Calculated properties

With DFT-PBE, we obtain for indium aluminum arsenide (In₂Al₃As₅) in C2, no. 5 a smallest first-neighbour distance of aluminum of 2.477 Å and a longest Al–X distance (X = first-shell neighbor) of 2.496 Å. Calculations on scandium indium aluminum nitride (ScIn₄AlN₆) in Cm, no. 8 with DFT-PBE yield a smallest first-neighbour distance of aluminum of 1.923 Å and a longest Al–X distance (X = first-shell neighbor) of 2.004 Å. Calculations on aluminum gallium phosphide (Al₃GaP₄) in Cm, no. 8 with DFT-PBEsol yield a smallest first-neighbour distance of aluminum of 2.362 Å and a longest Al–X distance (X = first-shell neighbor) of 2.376 Å. Calculations on the Co-Cu-Al compound CoCu₃Al₅ in P2/m, no. 10 with DFT-PBEsol yield a smallest first-neighbour distance of aluminum of 2.331 Å and a longest Al–X distance (X = first-shell neighbor) of 2.938 Å. Calculations on scandium indium aluminum nitride (Sc₃In₃AlN₇) in Cm, no. 8 with DFT-r2SCAN yield a smallest first-neighbour distance of aluminum of 2.123 Å and a longest Al–X distance (X = first-shell neighbor) of 2.193 Å. Calculations on the Fe-Ni-Zn-Al compound FeNi₂ZnAl₂ in Pm, no. 6 with DFT-PBE yield a smallest first-neighbour distance of aluminum of 2.441 Å and a longest Al–X distance (X = first-shell neighbor) of 2.956 Å. With DFT-PBE, we obtain for InGaAlN3 in Cm a smallest first-neighbour distance of aluminum of 1.895 Å and a longest Al–X distance (X = first-shell neighbor) of 1.953 Å. Calculations on In2AlPAs2 in Cm with DFT-PBE yield a smallest first-neighbour distance of aluminum of 2.378 Å and a longest Al–X distance (X = first-shell neighbor) of 2.510 Å. With DFT-PBE, we obtain for indium gallium aluminum antimonide (InGa₂AlSb₄) in Cm, no. 8 a smallest first-neighbour distance of aluminum of 2.692 Å and a longest Al–X distance (X = first-shell neighbor) of 2.727 Å. Calculations on gallium aluminum antimonide (Ga₅AlSb₆) in Cm, no. 8 with DFT-PBEsol yield a smallest first-neighbour distance of aluminum of 2.661 Å and a longest Al–X distance (X = first-shell neighbor) of 2.668 Å. With DFT-PBEsol, we obtain for Sc3Al2N5 in C2/m a smallest first-neighbour distance of aluminum of 2.077 Å and a longest Al–X distance (X = first-shell neighbor) of 2.173 Å. Calculations on In₂AlAsSb₂ in Pm, no. 6 with DFT-PBE yield a smallest first-neighbour distance of aluminum of 2.598 Å and a longest Al–X distance (X = first-shell neighbor) of 2.726 Å.